{"compound": "Zr4InSi", "space_group": "P4/mcc", "method": "r²SCAN", "rigidity modulus [GPa]": 67.2, "E-modulus [GPa]": 168, "Poisson's ratio": 0.25, "volumetric mass density [g/cm^3]": 6.64, "B [GPa]": 112, "Ranganathan–Ostoja-Starzewski anisotropy index": 0.35}
{"compound": "PtSeS", "space_group": "R-3m", "method": "HSE", "calculated direct band gap [eV]": 1.41, "calculated energy gap including spin-orbit interaction [eV]": 0.78, "calculated SOC-corrected minimum direct gap [eV]": 1.44}
{"compound": "Mn4Co8GaSi3", "space_group": "R-3m", "method": "r²SCAN", "calculated bandgap energy [eV]": 0.00}
{"compound": "MnNi2CuN", "space_group": "P4/mmm", "method": "r²SCAN", "magnitude of e²qQ/h at the Ni site [MHz]": 10.4, "highest NQR transition frequency for Ni [MHz]": 5.60, "copper electric field gradient (V_zz) [×10²¹ V/m²]": -2.62, "electric field gradient asymmetry η at the copper nucleus": 0.00, "magnitude of e²qQ/h at the Cu site [MHz]": 13.9, "highest NQR transition frequency for Cu [MHz]": 6.96}